HfZrS3Se (P3m1), As substituting for Se (next to 3 Hf), 1 in 6 by PBE+D3(BJ) => calculated E_LUMO − E_HOMO 0.000 eV
InGa3S4 (P3m1), Si substituting for Ga (site 2 of 3), 1 in 12 by PBE+D3(BJ) => lattice constant a 3.659 Å, cell parameter along the c axis 15.55 Å, doped-site bond distance d_avg, averaged over the 4 nearest neighbours 2.269 Å, volumetric strain based on volume per atom -0.697 %
BiSb3S3Te3 (Cm, monoclinic) by PBE+D3(BJ) => lattice constant a 7.127 Å, b-axis length 4.114 Å, cell parameter along the c axis 19.12 Å
IrCoCdSi (P4mm, tetragonal) by DFT-PBEsol => lattice constant a 2.835 Å, cell parameter along the c axis 6.723 Å, crystal density 12.04 g/cm3, mean nearest-neighbour (NN) spacing 2.489 Å, shortest interatomic contact 2.358 Å